First-principles data

bare W(110), reaction HfCl4 → HfCl3* + Cl* at a full inhibitor layer of 1-hexyne (bound by BuCCH → C6H9* + ½ H2; 5.4 per nm²), less one molecule per cell,, 1.48 nm² cell, gas at 10 Pa by transition-state theory on optB88-vdW//r²SCAN+rVV10 (remark: not checked against measurements; from a constrained structure, not a true saddle; the top may be a constrained point on the way into the layer; with estimated vibrations) -> Arrhenius activation energy of the reaction from the adsorbed state (250 °C) 1.37 eV, log10 of the rate constant of the reaction from the adsorbed state in s⁻¹ (250 °C) -1.1, log10 of the forward rate per site in s⁻¹, ignoring the reverse reaction (250 °C) -9.8
a-TiO$_2$ slab with 4.1 surface OH per nm², reaction [C6H6N]* + MoO2Cl2 → Cl* + [C6H6N]MoO2Cl at a full inhibitor layer of aniline (bound by aniline + OH* → C6H6N* + H2O; 2.7 per nm²), 1.46 nm² cell by r²SCAN+rVV10 (remark: not checked against measurements; one patch of a glass that a learned potential made) -> reaction energy (from the separated reactants to the adsorbed products) -1.18 eV, reaction energy (from the separated reactants to the separated products) -0.08 eV
Pbca ZrO$_2$ doped with V on 12.5% of cation sites, charge-compensated by vacancies on 3.12% of cation sites, stress-free, one quasi-random Zr27V4O64 cell by r²SCAN+rVV10 (remark: not checked against measurements) -> shortest edge of the pseudocubic cell 4.981 Å, middle edge of the pseudocubic cell 5.074 Å, longest edge of the pseudocubic cell 5.230 Å
the 180° domain wall on (10-10) in wurtzite Al0.750Yb0.250N, the zigzag inversion boundary IDB*, one random arrangement of 216 sites by HSE06 on r²SCAN+rVV10 geometries (remark: not checked against measurements) -> wall energy 127 mJ/m², mean barrier for the wall to move one step, held flat 408 mJ/m²
melt-quenched amorphous InGaZnO$_4$ (quench rate 270 K/ps), Zn atom (neighbours O at 1.97, 2.01, 2.06 and 2.08 Å; nearest metal Ga at 2.84 Å; 2.54 Å from the defect) at an O vacancy (charge +2; the missing O was bonded to 2 In and 2 Zn; nearest metals In at 2.4 Å, Zn at 2.4 Å, In at 2.4 Å, Zn at 2.5 Å and Zn at 3.2 Å) by LAK on r²SCAN geometries (remark: such values missed their lab check; a learned potential made the glass) -> quadrupole coupling C_Q of ⁶⁷Zn -15.3 MHz, field-gradient asymmetry η 0.80
dissociative ionization of gaseous SiF$_2$Br$_2$ into SiFBr$_2$ + F⁺ + 2 e⁻ by electron impact by ωB97M-V//ωB97X-D3(BJ) (remark: not checked against measurements) -> thermochemical threshold energy at 0 K 24.07 eV
rhombohedral AlLaO$_3$, Mg atom occupying an Al lattice site, in its lowest form at each charge by HSE06 (remark: rough, as the host's stress is far from linear; not checked against measurements) -> lowest principal value of the elastic dipole (positive if it expands the crystal) (charge -1, Fermi level at the valence band top) 8.6 eV, middle principal value of the elastic dipole (positive if it expands the crystal) (charge -1, Fermi level at the valence band top) 9.5 eV, highest principal value of the elastic dipole (positive if it expands the crystal) (charge -1, Fermi level at the valence band top) 9.5 eV
BH2F adsorbed on Ru(0001) by detailed balance with unit sticking on RPBE//rev-vdW-DF2 (remark: the same calculation in rev-vdW-DF2 missed its lab check on binding energies; a bond is so stretched that an adsorbate may be little more than its pieces) -> log10 of the desorption rate constant in s⁻¹ (200 °C) -1.5, log10 of the desorption rate constant in s⁻¹ (300 °C) 1.5, log10 of the desorption rate constant in s⁻¹ (400 °C) 3.6